the aqueous reaction Si(OH)3(OB(OH)2) + H2O2 → B(OH)2(OOH) + Si(OH)4, undissociated molecules at 1 mol/L in pure water, no explicit solvent by PBE0-D3(BJ)/SMD//B3LYP-D4 (remark: checked against only a few measurements) -> free energy of reaction ΔG_r (T = 25 °C) 5.6 kJ/mol
HCl + Sn(OH)2(CH3)(OSn(OH)3) → Sn(OH)3(CH3) + SnCl(OH)3 (in water), undissociated molecules at 1 mol/L in pure water, no explicit solvent by LC-ωPBE-D3(BJ)/SMD//B3LYP-D4 (remark: checked against only a few measurements) -> free energy of reaction ΔG_r (T = 25 °C) -58.3 kJ/mol
aqueous-phase reaction between Si(CH3)3(OSiH3) and H2O forming Si(OH)(CH3)3 and SiH3(OH), undissociated molecules at 1 mol/L in pure water, no explicit solvent by PBE0-D3(BJ)/SMD//B3LYP-D4 (remark: checked against only a few measurements) -> free energy of reaction ΔG_r (T = 25 °C) 8.8 kJ/mol
reaction P(O)(OH)2(OP(O)(OH)2) + H2O = 2 H3PO4 in aqueous medium, undissociated molecules at 1 mol/L in pure water, no explicit solvent by PBE0-D3(BJ)/SMD//B3LYP-D4 (remark: checked against only a few measurements) -> free energy of reaction ΔG_r (T = 25 °C) -26.0 kJ/mol
the aqueous reaction H2O + Si(OH)3(OSiF(OH)2) → SiF(OH)3 + Si(OH)4, undissociated molecules at 1 mol/L in pure water, no explicit solvent by ωB97M-V/C-PCM//B3LYP-D4 (remark: checked against only a few measurements) -> free energy of reaction ΔG_r (T = 25 °C) 2.9 kJ/mol
formation of [BF2(OH)2]⁻ and H2O from [BF(OH)3]⁻ and HF in aqueous solution, undissociated molecules at 1 mol/L in pure water, no explicit solvent by DLPNO-CCSD(T)/CBS//B3LYP-D4 plus ωB97M-V/SMD solvation (remark: ωB97M-V favors borates' fluorination far too much, to judge by measurements; the continuum hydrates HF too weakly) -> free energy of reaction ΔG_r (T = 25 °C) -53.7 kJ/mol
Si(CH3)(OSiH3)3 + H2SO4 = Si(CH3)(OSiH3)2(OS(O)2(OH)) + SiH3(OH) (aqueous, forward reaction), undissociated molecules at 1 mol/L in pure water, no explicit solvent by r²SCAN-D4/SMD//B3LYP-D4 (remark: checked against only a few measurements) -> free energy of reaction ΔG_r (T = 25 °C) 17.3 kJ/mol
aqueous-phase reaction between H2O2 and GeF(GeH3)3 forming H2O and GeF(GeH3)2(OGeH3), undissociated molecules at 1 mol/L in pure water, no explicit solvent by r²SCAN-D4/SMD//B3LYP-D4 (remark: checked against only a few measurements) -> free energy of reaction ΔG_r (T = 25 °C) -360.2 kJ/mol
aqueous-phase reaction between HF and Si(OH)3(SiH2OH) forming SiH2F(OH) and SiH(OH)3, undissociated molecules at 1 mol/L in pure water, no explicit solvent by PBE0-D3(BJ)/SMD//B3LYP-D4 (remark: checked against only a few measurements; the continuum hydrates HF too weakly) -> free energy of reaction ΔG_r (T = 25 °C) -146.7 kJ/mol
aqueous-phase reaction between CH3C(O)OOH and Si(SiH3)3(OSiH3) forming CH3COOH and Si(SiH3)2(OSiH3)2, undissociated molecules at 1 mol/L in pure water, no explicit solvent by r²SCAN-D4/SMD//B3LYP-D4 (remark: checked against only a few measurements) -> free energy of reaction ΔG_r (T = 25 °C) -497.4 kJ/mol
aqueous-phase reaction between HF and Si(OH)2(NHSiH3)(CH2SiH3) forming SiH3(NH2) and SiF(OH)2(CH2SiH3), undissociated molecules at 1 mol/L in pure water, no explicit solvent by PBE0-D3(BJ)/SMD//B3LYP-D4 (remark: checked against only a few measurements; the continuum hydrates HF too weakly) -> free energy of reaction ΔG_r (T = 25 °C) -71.6 kJ/mol
HCl + Ge(OH)3(OGeF(OH)2) → GeFCl(OH)2 + Ge(OH)4 (in water), undissociated molecules at 1 mol/L in pure water, no explicit solvent by LC-ωPBE-D3(BJ)/SMD//B3LYP-D4 (remark: checked against only a few measurements) -> free energy of reaction ΔG_r (T = 25 °C) -27.5 kJ/mol
aqueous-phase reaction between Br2 and Ga(OH)2(AsH2)(H2O) forming AsH2Br and GaBr(OH)2(H2O), undissociated molecules at 1 mol/L in pure water, no explicit solvent by ωB97M-V/C-PCM//B3LYP-D4 (remark: checked against only a few measurements) -> free energy of reaction ΔG_r (T = 25 °C) -210.1 kJ/mol
aqueous-phase reaction between H3PO4 and GeH2(SiH3)2 forming P(O)(OH)2(OGeH2SiH3) and SiH4, undissociated molecules at 1 mol/L in pure water, no explicit solvent by ωB97M-V/SMD//B3LYP-D4 (remark: checked against only a few measurements) -> free energy of reaction ΔG_r (T = 25 °C) -17.7 kJ/mol, electronic reaction energy ΔE -19.0 kJ/mol
aqueous reaction HF + H8O12Si4 (SMILES O[Si]1(O)O[Si](O)(O)O[Si](O)(O)O[Si](O)(O)O1) → Si(OH)3(OSi(OH)2(OSi(OH)2(OSiF(OH)2))), undissociated molecules at 1 mol/L in pure water, no explicit solvent by LC-ωPBE-D3(BJ)/SMD//B3LYP-D4 (remark: checked against only a few measurements; the continuum hydrates HF too weakly) -> free energy of reaction ΔG_r (T = 25 °C) -10.8 kJ/mol
the aqueous reaction CH3C(O)OOH + GeHF(SiH3)2 → CH3COOH + GeF(OH)(SiH3)2, undissociated molecules at 1 mol/L in pure water, no explicit solvent by ωB97M-V/SMD//B3LYP-D4 (remark: checked against only a few measurements) -> free energy of reaction ΔG_r (T = 25 °C) -375.6 kJ/mol, electronic reaction energy ΔE -384.9 kJ/mol
aqueous reaction Si(OH)2(OSiH3)(CH=CH2) + HF → SiF(OH)2(CH=CH2) + SiH3(OH), undissociated molecules at 1 mol/L in pure water, no explicit solvent by ωB97M-V/SMD//B3LYP-D4 (remark: checked against only a few measurements; the continuum hydrates HF too weakly) -> free energy of reaction ΔG_r (T = 25 °C) -32.1 kJ/mol, electronic reaction energy ΔE -26.3 kJ/mol
aqueous-phase reaction between H2O2 and SiH(SiH3)(OSiH3)2 forming H2O and Si(OH)(SiH3)(OSiH3)2, undissociated molecules at 1 mol/L in pure water, no explicit solvent by ωB97M-V/C-PCM//B3LYP-D4 (remark: checked against only a few measurements) -> free energy of reaction ΔG_r (T = 25 °C) -446.5 kJ/mol
aqueous-phase reaction between Si(OH)3(NHCH3) and HF forming CH3(NH2) and SiF(OH)3, undissociated molecules at 1 mol/L in pure water, no explicit solvent by PBE0-D3(BJ)/SMD//B3LYP-D4 (remark: checked against only a few measurements; the continuum hydrates HF too weakly) -> free energy of reaction ΔG_r (T = 25 °C) -81.9 kJ/mol
aqueous reaction CH3COOH + Zn(OH)(OZn(OH)(H2O)2)(H2O)2 → Zn(OH)(OC(O)(CH3))(H2O)2 + Zn(OH)2(H2O)2, undissociated molecules at 1 mol/L in pure water, no explicit solvent by r²SCAN-D4/SMD//B3LYP-D4 (remark: checked against only a few measurements) -> free energy of reaction ΔG_r (T = 25 °C) 20.1 kJ/mol
the aqueous reaction H3PO4 + Ge(OH)3(OGeF2(OH)) → P(O)(OH)2(OGeF2(OH)) + Ge(OH)4, undissociated molecules at 1 mol/L in pure water, no explicit solvent by LC-ωPBE-D3(BJ)/SMD//B3LYP-D4 (remark: checked against only a few measurements) -> free energy of reaction ΔG_r (T = 25 °C) 13.2 kJ/mol
the aqueous reaction H2O2 + GeF(OH)2(SiH3) → H2O + GeF(OH)2(OSiH3), undissociated molecules at 1 mol/L in pure water, no explicit solvent by r²SCAN-D4/SMD//B3LYP-D4 (remark: checked against only a few measurements) -> free energy of reaction ΔG_r (T = 25 °C) -423.6 kJ/mol
aqueous reaction H3PO4 + Sn(OH)2(CH3)(OSn(OH)3) → Sn(OH)3(OP(O)(OH)2) + Sn(OH)3(CH3), undissociated molecules at 1 mol/L in pure water, no explicit solvent by LC-ωPBE-D3(BJ)/SMD//B3LYP-D4 (remark: checked against only a few measurements) -> free energy of reaction ΔG_r (T = 25 °C) -12.6 kJ/mol
aqueous-phase reaction between CH3C(O)OOH and Si(SiH3)3(SiH2OH) forming CH3COOH and Si(SiH3)3(OSiH2OH), undissociated molecules at 1 mol/L in pure water, no explicit solvent by ωB97M-V/SMD//B3LYP-D4 (remark: checked against only a few measurements) -> free energy of reaction ΔG_r (T = 25 °C) -501.6 kJ/mol, electronic reaction energy ΔE -508.7 kJ/mol
solution-phase reaction HCl + Ga(OH)2(OGaF(OH)(H2O))(H2O) → GaFCl(OH)(H2O) + Ga(OH)3(H2O) (H2O solvent), undissociated molecules at 1 mol/L in pure water, no explicit solvent by LC-ωPBE-D3(BJ)/SMD//B3LYP-D4 (remark: checked against only a few measurements) -> free energy of reaction ΔG_r (T = 25 °C) -22.0 kJ/mol
aqueous-phase process H2SO4 + Si(OH)3(NHSiH3) → SiH3(NH2) + Si(OH)3(OS(O)2(OH)), undissociated molecules at 1 mol/L in pure water, no explicit solvent by r²SCAN-D4/SMD//B3LYP-D4 (remark: checked against only a few measurements) -> free energy of reaction ΔG_r (T = 25 °C) -25.3 kJ/mol
formation of [Si(OH)(BH3)(SiH3)(OSiH3)]⁻ and H2O from [Si(OH)(BH3)(SiH3)2]⁻ and H2O2 in aqueous solution, undissociated molecules at 1 mol/L in pure water, no explicit solvent by DLPNO-CCSD(T)/CBS//B3LYP-D4 plus ωB97M-V/SMD solvation (remark: checked against only a few measurements) -> free energy of reaction ΔG_r (T = 25 °C) -530.2 kJ/mol
aqueous-phase reaction between Cl2 and GeH2(GeH3)2 forming HCl and GeHCl(GeH3)2, undissociated molecules at 1 mol/L in pure water, no explicit solvent by PBE0-D3(BJ)/SMD//B3LYP-D4 (remark: checked against only a few measurements) -> free energy of reaction ΔG_r (T = 25 °C) -260.4 kJ/mol
aqueous-phase reaction between HF and GeF2(GeH3)2 forming GeF3(GeH3) and GeH4, undissociated molecules at 1 mol/L in pure water, no explicit solvent by ωB97M-V/SMD//B3LYP-D4 (remark: checked against only a few measurements; the continuum hydrates HF too weakly) -> free energy of reaction ΔG_r (T = 25 °C) -44.2 kJ/mol, electronic reaction energy ΔE -35.2 kJ/mol
aqueous-phase reaction between Br2 and In(OH)2(AsH2)(H2O) forming AsH2Br and InBr(OH)2(H2O), undissociated molecules at 1 mol/L in pure water, no explicit solvent by PBE0-D3(BJ)/SMD//B3LYP-D4 (remark: checked against only a few measurements) -> free energy of reaction ΔG_r (T = 25 °C) -201.5 kJ/mol
aqueous-phase reaction between H2O2 and GeF2(SiH3)2 forming H2O and GeF2(SiH3)(OSiH3), undissociated molecules at 1 mol/L in pure water, no explicit solvent by LC-ωPBE-D3(BJ)/SMD//B3LYP-D4 (remark: checked against only a few measurements) -> free energy of reaction ΔG_r (T = 25 °C) -443.6 kJ/mol
aqueous-phase reaction between CH3C(O)OOH and GeH(OH)(SiH3)2 forming CH3COOH and GeH(OH)(SiH3)(OSiH3), undissociated molecules at 1 mol/L in pure water, no explicit solvent by ωB97M-V/SMD//B3LYP-D4 (remark: checked against only a few measurements) -> free energy of reaction ΔG_r (T = 25 °C) -450.5 kJ/mol, electronic reaction energy ΔE -457.3 kJ/mol